Simulation summary

Formula, Space group, Method, Result
In₂AuEu, "Cmcm, no. 63", r2SCAN meta-GGA, average partial charge on europium by Bader partitioning 1.29 e; average partial charge on gold by Bader partitioning -1.29 e; average partial charge on indium by Bader partitioning 0.00 e
AuPt₄Mg₅, "P4/mmm, no. 123", r2SCAN meta-GGA, average partial charge on magnesium by Bader partitioning 1.62 e; average partial charge on platinum by Bader partitioning -1.69 e; average partial charge on gold by Bader partitioning -1.37 e
In₃PdLa₂CaGe₂, "Amm2, no. 38", r2SCAN meta-GGA, "Drude plasma frequency 2.78 eV; root-mean-square Fermi velocity 4.43 ×10⁵ m/s; product of electrical resistivity ρ and carrier mean free path λ 29.5 ×10⁻¹⁶ Ω m²; smallest principal plasma frequency 2.64 eV; ωp,max 2.88 eV; ρ × λ (best axis) 25.0 ×10⁻¹⁶ Ω m²"
AuHf₂Si₂, "P4/mbm, no. 127", r2SCAN meta-GGA, "Drude plasma frequency 3.08 eV; root-mean-square Fermi velocity 3.94 ×10⁵ m/s; product of electrical resistivity ρ and carrier mean free path λ 22.7 ×10⁻¹⁶ Ω m²; smallest principal plasma frequency 2.67 eV; ωp,max 3.77 eV; ρ × λ (best axis) 16.0 ×10⁻¹⁶ Ω m²"
La2Cu2Si, Cmmm, r2SCAN meta-GGA, average atomic basin volume of lanthanum from Bader analysis 22.5 Å3; average atomic basin volume of copper from Bader analysis 19.1 Å3; average atomic basin volume of silicon from Bader analysis 27.1 Å3
SnZn₃Pt₄Sr₂, "P-4m2, no. 115", r2SCAN meta-GGA, ρλ along the worst axis 31.7 ×10⁻¹⁶ Ω m²
Mg₃LaGe₂, "C2/m, no. 12", r2SCAN meta-GGA, stiffness coefficient c44 31.4 GPa; stiffness coefficient c55 29.2 GPa; stiffness coefficient c66 38.8 GPa; stiffness coefficient c15 -2.8 GPa; stiffness coefficient c25 10.3 GPa; stiffness coefficient c35 3.1 GPa
CuLiSbO₄, "Imma, no. 74", r2SCAN meta-GGA, valence-band effective DOS at room temperature 1.9e+20 per cm³; valence-band separation Ev1 − Ev2 within the VBM spin channel 0.06 eV; energy separation between the spin-up and spin-down valence-band maxima 0.04 eV
C₈H₁₂Cl₂N₆O₄, "C2/c, no. 15", r²SCAN+rVV10, n(N 2p) per atom summed over filled states 4.2; occupied N 2p band center relative to the valence band maximum -6.22 eV; n(Cl 3p) per atom summed over filled states 5.1; occupied Cl 3p band center relative to the valence band maximum -3.87 eV
Rh₂Ru₃V₃, "Pmmm, no. 47", r2SCAN meta-GGA, E_form -0.25 eV per atom
NiLi₅F₈, "Cmmm, no. 65", r²SCAN+U, Ni local moment 0.91 μ_B
Rh₆Fe₅Mn, "Cmmm, no. 65", r2SCAN meta-GGA, dNN(Fe–Rh) 2.58 Å; dNN(Mn–Rh) 2.62 Å